With RPBE on r²SCAN+rVV10 geometries, we obtain for ferroelectric orthorhombic (Pca2_1) HfO<sub>2</sub>(111) sandwiched between short-circuited Si-terminated CoSi<sub>2</sub>(111) electrodes (6 cation planes thick, fluorite-type CoSi2 strained to fit the film, abrupt single-domain model, polarization counted from cubic fluorite) (remark: the same calculation in r2SCAN+rVV10 missed its lab check; the electrode is strained by up to 5.3%; includes any change in the interface's bonding) a change in the electron barrier on polarization switching (pointing away from the electrode minus toward it) of -0.28 eV. Calculations on AuGa2 [Fm-3m] (averaged over orientations, single crystal with fully diffuse surfaces) with r²SCAN + a Boltzmann size-effect model (remark: not checked against measurements; its bulk resistivity comes from a calculation that missed its lab check) yield a square-wire resistivity at 295 K (5 nm wide) of 31.2 μΩ cm, a square-wire resistivity at 295 K (10 nm wide) of 20.6 μΩ cm, a square-wire resistivity at 295 K (20 nm wide) of 15.2 μΩ cm and a square-wire resistivity at 295 K (50 nm wide) of 12.1 μΩ cm. Calculations on the reaction Si-O + H2S → Si-SH + H-O of one molecule with one Si-O bond in a-SiO<sub>2</sub> (at one 1.62 Å bond picked as typical, with the attacked Si bonded to 4 O, and the leaving O to 2 Si at an angle of 142° to the bond, at the transition state) with r²SCAN+rVV10 (remark: a learned potential made the glass) yield a Bader charge of the attacked Si of 3.13 e, a Bader charge of the leaving O of -1.52 e, a Bader charge of the molecule's S of -0.49 e and a Bader charge of the transferred H of 0.53 e. With HSE06, we obtain for an O-vacancy complex with 2 N in place of 2 neighboring O, near the interface between amorphous Al<sub>2</sub>O<sub>3</sub> and the amorphous InGaZn<sub>4</sub>O<sub>7</sub> beneath it (0.2 Å into the amorphous Al2O3 from interface 1) (remark: one site in one model; this method missed its lab check) an isotropic N-14 hyperfine coupling of the atom with the most spin (charge state +1) of 19.1 MHz. Calculations on silicon–hydrogen bond hydrolysis in SiF<sub>3</sub>-H by liquid water (3 further explicit waters, in pure water, associative path) with ωB97M-V/SMD//B3LYP-D4 (remark: this method missed its lab check; no saddle was found, so a constrained structure stands in for it) yield an electronic energy of the first transition state relative to the separated reactants (Si-O forms) of -14.3 kJ/mol. Calculations on W(CO)<sub>4</sub>* → W(CO)<sub>3</sub>* + CO* on Si-terminated tetragonal WSi<sub>2</sub>(112) with optB88-vdW//rev-vdW-DF2 (remark: this method puts whole depositions too far uphill) yield a reaction energy (each species adsorbed separately) of -0.24 eV. With PBEsol, we obtain for the Ni vacancy on Ni-terminated δ-Ni2Si(100) (ideal cut, lowest-energy termination) (remark: not checked against measurements) an effective formation energy (against the bulk, stoichiometric crystal at 300 °C) of 0.12 eV. With HSE06, we obtain for oxygen adatom on a free-standing trigonal-prismatic (2H) WS<sub>2</sub> monolayer a most stable charge with Fermi level in mid gap of 0.00 e and an only stable charge of 0.00 e. Calculations on oxygen-site arsenic (As<sub>O</sub>) in monoclinic HfO<sub>2</sub> [No. 14] (threefold O site, charge -1, As relaxed off the site, no free-carrier scattering, 1e20 defects/cm³) with HSE06 (partly with r²SCAN force constants) + T-matrix and Boltzmann transport (remark: the same calculation in r2SCAN missed its lab check on dopants that give free carriers; the defect's scattering is probably a little low; the host's anharmonic force constants fit less well than usual) yield a mean phonon-defect scattering rate from the force-constant change alone (1.5 THz) of 9.2 ns⁻¹, a mean phonon-defect scattering rate from the force-constant change alone (2 THz) of 65 ns⁻¹, a mean phonon-defect scattering rate from the force-constant change alone (3 THz) of 97 ns⁻¹, a mean phonon-defect scattering rate from the force-constant change alone (4 THz) of 92 ns⁻¹, a mean phonon-defect scattering rate from the force-constant change alone (6 THz) of 140 ns⁻¹ and a mean phonon-defect scattering rate from the force-constant change alone (8 THz) of 140 ns⁻¹. Calculations on a Zn atom (bonded to 4 O; 4.00 Å from the defect) at an O vacancy holding two H (charge 0; as two H on metals; the missing O was bonded to 2 Ga and 1 Zn; nearest metals Ga at 1.8 Å, Zn at 2.0 Å, Zn at 2.5 Å, Zn at 2.6 Å and Zn at 3.5 Å) in amorphous Ga-Zn mixed oxide with a molar Ga-to-Zn ratio of 1:2 with HSE06 on r²SCAN geometries (remark: such values missed their lab check; a learned potential made the glass; includes a lasting rearrangement of the glass) yield a quadrupole coupling C_Q of ⁶⁷Zn of 21.6 MHz. Calculations on the reaction O-H* + HfCl4 → O-HfCl3* + HCl at a full inhibitor layer of ethanol (bound by EtOH + OH* → C2H5O* + H2O; 4.5 per nm²), less one molecule per cell, on m-ZrO<sub>2</sub>(-111) hydroxylated with 4.5 bridging OH nm⁻² (1.33 nm² cell) with r²SCAN+rVV10 (remark: not checked against measurements) yield a reaction energy (from the separated reactants to the separated products) of -1.76 eV. With B2GP-PLYP-D3(BJ)//ωB97X-D3(BJ), we obtain for dissociative ionization of gaseous AlCl(OH) by electron impact to give AlCl + OH⁺ + 2 e⁻ (remark: not checked against measurements) a thermochemical threshold energy at 0 K of 16.35 eV. With r2SCAN, we obtain for an In atom (bonded to 6 O; 4.00 Å from the defect) at interstitial H (charge -1; as H on metal; nearest metals Zn at 1.8 Å, In at 1.8 Å, In at 2.6 Å, In at 3.2 Å and Ga at 3.3 Å) in amorphous InGaZnO4 (remark: such values missed their lab check, which had only other elements; a learned potential made the glass; usually not the lowest form at this charge; includes a lasting rearrangement of the glass) a quadrupole coupling C_Q of ¹¹⁵In of -193 MHz and a field-gradient asymmetry η of 0.55. With optB88-vdW//rev-vdW-DF2, we obtain for Rh(cyclo[CCHCHCHCH]) adsorbed on Al/Rh-terminated RhAl(110) (remark: the same calculation in rev-vdW-DF2 missed its lab check) a formation energy (against Rh(s), CH4(g) and H2(g)) of 6.28 eV. Calculations on monoclinic (P21/c) HfO2 with Y on 12.5% of the cation sites and compensating vacancies on 3.12% of the O sites, with the dopants clustered on neighbouring sites (stress-free, Hf28Y4O62 cell) with r2SCAN yield a mean static permittivity (at fixed strain) of 17.2, a lowest principal static permittivity (at fixed strain) of 14.8, a middle principal static permittivity (at fixed strain) of 17.5 and a highest principal static permittivity (at fixed strain) of 19.4. Calculations on a single gas-phase pair of neutral Ne and Kr atoms (lowest electronic state found, relative to the separate atoms) with scalar-relativistic LDA (remark: the same calculation in r2SCAN missed its lab check on noble gases' repulsion below 80 eV) yield an interaction energy (2.8 Å apart) of 0.007 eV and an interaction energy (3 Å apart) of -0.020 eV. With r²SCAN+rVV10, we obtain for single Rh atom on freestanding 1T-HfS<sub>2</sub> monolayer with one S vacancy in the top S layer (at the transition state for passing through) a deformation energy of the sheet of 0.74 eV. Calculations on CO* dissociation to C* and O* on Ru(10-15) at a precoverage of 8.9 CO nm⁻² (1.35 nm² cell) with r²SCAN+rVV10//rev-vdW-DF2 (remark: the same calculation in rev-vdW-DF2 missed its lab check on clean surfaces' barriers; the layer rearranges into a higher form than its reference, and a lower one may exist; the search may have missed a lower arrangement of the layer) yield an activation barrier from the adsorbed reactant of 1.19 eV, a reverse activation barrier from the separately adsorbed products of 1.07 eV and an energy of the transition state less that on the clean surface, both relative to the gas of 0.62 eV. With RPBE ΔSCF on r²SCAN+rVV10 geometries, we obtain for a C atom (bonded to O and Mo, and to Ni of the surface) of intact adsorbed Mo(CO)6 on bare NiSi(010), in the setting Pnma, whose b is the shortest axis (coverage 0.89 per nm²) (remark: not checked against measurements; the thin slab distorts; the surface is metastable, as it has a lower form; at best metastable, as a reacted form is lower; a bond of the surface opens) a core-level C 1s binding-energy shift (relative to C bonded to O and Mo in gaseous hexacarbonylmolybdenum, after adding the adsorbate-free surface's work function) of -3.27 eV. Calculations on Co(EtCp) adsorbed on Co(0001) with r²SCAN+rVV10//rev-vdW-DF2 (remark: the same calculation in rev-vdW-DF2 missed its lab check) yield a formation energy (against Co(s), CH4(g) and H2(g)) of 6.90 eV. With r²SCAN+rVV10, we obtain for initially clean Mo(110) after adsorption of 1.2 Cl atoms per nm² (0.84 nm² cell) (remark: from a provisional projection) a mean Cl-Mo ICOHP (added Cl bonded to 3 Mo) of -2.06 eV and a mean Cl-Mo bond order ICOBI (added Cl bonded to 3 Mo) of 0.30. Calculations on the Si–N bond-breaking reaction between NH<sub>2</sub>O⁻ and a cluster mimicking silicon nitride (Si(OH)<sub>3</sub>-NH<sub>2</sub>) under aqueous conditions (3 further explicit waters, etchant at 1 mol/L, associative path) with ωB97M-V/C-PCM//B3LYP-D4 (remark: this method missed its lab check) yield a Gibbs energy of the third intermediate relative to the separated reactants (adduct, 25 °C) of -12.1 kJ/mol, a Gibbs energy of the fourth transition state relative to the separated reactants (Si-N breaks, 25 °C) of -11.7 kJ/mol and a Gibbs energy of the product complex relative to the separated reactants (25 °C) of -56.6 kJ/mol. With HSE06 on r²SCAN+rVV10 geometries, we obtain for a parallel two-layer stack with GaS (AbbA) below and HfS<sub>2</sub> (BcA) above (sites lettered from the bottom, anions in capitals, strained to a common lattice) (remark: not checked against measurements) a computed band gap of 1.67 eV. Calculations on the band of the antisymmetric N-H stretch of NH2 bonded to Si (one mode per cell) at the reacting site before the step N-MoF5* + NH3 → N-MoF4(NH2)* + HF (earlier: MoF6 binds at N-H and loses F as HF; one surface proton had also moved) on β-Si3N4(0001) with 6.0 NH2 and 6.0 NH per nm² (1.5 nm² cell) with PBEsol (remark: such values missed their lab check in r2SCAN+rVV10) yield a harmonic wavenumber of 3504 cm-1.